Simulation summary

We ran r2SCAN+D4 on AgCuAs₂Se₂ (#31) and found that its heat of formation is -0.11 eV atom⁻¹.